DFT results

CsNbCl<sub>6</sub> (No. 148), temperature: 300, bands: hse06, carriers: holes, doping: 19 by phonons at Γ and the response to a field (r2SCAN+rVV10) -> static relative permittivity supplied to AMSET 7.3, polar phonon effective energy ħω_eff 22 meV
KSbS<sub>2</sub> (No. 15), temperature: 300, bands: hse06, carriers: holes, doping: 19 by phonons at Γ and the response to a field (r2SCAN) -> static relative permittivity supplied to AMSET 16.1, polar phonon effective energy ħω_eff 27 meV
Zn<sub>5</sub>TeSe<sub>4</sub> (No. 119), temperature: 300, bands: hse06, carriers: holes, doping: 19 by phonons at Γ and the response to a field (r2SCAN) -> static relative permittivity supplied to AMSET 9.8, polar phonon effective energy ħω_eff 30 meV
NbCl<sub>4</sub> (No. 12) by phonons at Γ and the response to a field (r2SCAN+rVV10) -> static relative permittivity supplied to AMSET 7.2, polar phonon effective energy ħω_eff 30 meV
antiperovskite Sr<sub>3</sub>BiN by phonons at Γ and the response to a field (r2SCAN+rVV10) -> static relative permittivity supplied to AMSET 27.9, polar phonon effective energy ħω_eff 29 meV
SnS<sub>2</sub> (No. 7), temperature: 300, carriers: holes, doping: 19 by phonons at Γ and the response to a field (r2SCAN+rVV10) -> static relative permittivity supplied to AMSET 14.4, polar phonon effective energy ħω_eff 32 meV
BeO (No. 58), temperature: 300, bands: hse06, carriers: holes, doping: 19 by phonons at Γ and the response to a field (r2SCAN) -> static relative permittivity supplied to AMSET 6.9, polar phonon effective energy ħω_eff 136 meV
La<sub>2</sub>O<sub>2</sub>Te (No. 139), temperature: 300, bands: hse06, carriers: holes, doping: 19 by phonons at Γ and the response to a field (r2SCAN) -> static relative permittivity supplied to AMSET 21.4, polar phonon effective energy ħω_eff 33 meV
BaAlSiH (No. 156) by phonons at Γ and the response to a field (r2SCAN) -> static relative permittivity supplied to AMSET 17.6, polar phonon effective energy ħω_eff 36 meV
sulvanite Cu<sub>3</sub>NbSe<sub>4</sub> (No. 215) by phonons at Γ and the response to a field (r2SCAN) -> static relative permittivity supplied to AMSET 7.2, polar phonon effective energy ħω_eff 32 meV
MgS<sub>2</sub> (No. 205), temperature: 300, carriers: holes, doping: 19 by phonons at Γ and the response to a field (r2SCAN+rVV10) -> static relative permittivity supplied to AMSET 8.4, polar phonon effective energy ħω_eff 44 meV
Ba<sub>2</sub>HgCdTe<sub>4</sub> (No. 11), temperature: 300, bands: hse06, carriers: electrons, doping: 19 by phonons at Γ and the response to a field (r2SCAN+rVV10) -> static relative permittivity supplied to AMSET 16.8, polar phonon effective energy ħω_eff 12 meV